DFT results

When an H atom (of a hydroxyl; nearest O at 0.974 and 1.99 Å; its O has In at 2.19 Å (which has 6 O), In at 2.22 Å (6 O)) at interstitial H (charge -1; as a hydroxyl; nearest metals Zn at 2.6 Å, Zn at 2.6 Å, In at 2.7 Å, In at 2.7 Å and Zn at 3.0 Å) in amorphous In-Zn-O with In:Zn = 1:1 is calculated with HSE06 on r2SCAN geometries (remark: such values missed their lab check, which had only other elements; a learned potential made the glass; it may ionize in a larger cell; metals trap two of the electrons, and in HSE06 such forms are almost never as stable as charge +1; includes a lasting rearrangement of the glass), the ²H quadrupolar coupling constant (C_Q) is 0.268 MHz and the asymmetry parameter of the nuclear quadrupole interaction is 0.10.

When an H atom (of a hydroxyl; nearest O at 0.983 and 1.76 Å; its O has Ga at 1.83 Å (which has 4 O)) at interstitial H (charge -1; as a hydroxyl; nearest metals Ga at 2.3 Å, Ga at 2.5 Å, Ga at 2.6 Å, Ga at 2.7 Å and Ga at 2.7 Å) in amorphous In-Ga oxide (In:Ga = 1:5) is calculated with HSE06 on r2SCAN geometries (remark: such values missed their lab check, which had only other elements; a learned potential made the glass; metals trap two of the electrons, and in HSE06 such forms are almost never as stable as charge +1; includes a lasting rearrangement of the glass), the ²H quadrupolar coupling constant (C_Q) is 0.231 MHz and the asymmetry parameter of the nuclear quadrupole interaction is 0.05.